Computed values

We ran hybrid DFT (HSE06) on a thin (100)-oriented layer of Ga$_{2}$HfY$_{2}$ (film thickness ~14 Å, plane indexed on the ordered lattice) and found that its calculated energy band gap is 0.0 eV.
When HgCdMg$_{2}$Te$_{4}$ (#156) is calculated with PET-OMAD-S (machine-learned potential) (remark: without LO-TO splitting), the ω$_{max}$(Γ) is 259 cm⁻¹.
When the (100) surface of ZnPt$_{2}$ScSr (#119) (film thickness 10.4 Å) is calculated with r²SCAN+SOC (remark: doubtful: it includes the strain energy of another functional's geometry), the surface energy is 1.1 J m-2.
We ran r²SCAN+rVV10 on neutral antisite Cu on the Fe sublattice in quadruple perovskite CdCu$_{3}$Fe$_{4}$O$_{12}$ (40 atoms/cell) (remark: doubtful) and found that its electronic density of states near the Fermi level (within about 0.4 eV) is 0.262 states/eV per atom, its near-E$_{F}$ spin polarization is -18.49 %, its total spin moment m$_{s}$ of the cell is 21.15 Bohr magnetons and its largest atomic spin magnetic moment is 3.757 Bohr magnetons.
We ran BLYP on an Os-for-Fe substitution in B20 FeSi (1 in every 16 substituted) (remark: doubtful: it includes the strain energy of another functional's geometry) and found that its energy of substitution is 0.3 eV.
When NiPt$_{2}$Cr (#123) is calculated with DFT-PBEsol, the electronic density of states near the Fermi level (within about 0.4 eV) is 1.159 states/eV per atom, the near-E$_{F}$ spin polarization is 62.86 %, the Voigt–Reuss–Hill shear modulus is 118.9 GPa, the E$_{VRH}$ is 307.0 GPa, the C$_{11}$ is 359.0 GPa and the C$_{12}$ is 194.7 GPa.
We ran MACE-MPA-0+D3(BJ) (machine-learned potential) on PtLaSbO$_{6}$ (#149) (remark: without LO-TO splitting) and found that its ω$_{max}$(Γ) is 641 cm⁻¹.
We ran hybrid DFT (HSE06) on Pb substituting for Al (next to 10 Al, 1 Mo and 1 Ta) in TaMoCo3Al7 (P1) (1 in 21) and found that its energy of substitution is 1.9 eV.
When the (11-20) surface of CrTi$_{3}$N$_{4}$ (#166) (film thickness 5.9 Å) is calculated with PET-OMat-S (machine-learned potential), the surface energy is 2.4 J m-2.
When ThNiAl (P-62m) is calculated with HISS+SOC, the calculated energy band gap is 0.0 eV.
We ran rVV10 on an In-for-Pt substitution (next to 5 Se and 1 Te) in Pt$_{2}$Se$_{3}$Te (#12) (1 in every 12 substituted) and found that its energy of substitution is -0.1 eV.
We ran DFT-PBEsol on a neutral P self-interstitial in monoclinic WP$_{2}$ (36 atoms/cell) and found that its electronic density of states near the Fermi level (within about 0.4 eV) is 0.302 states/eV per atom.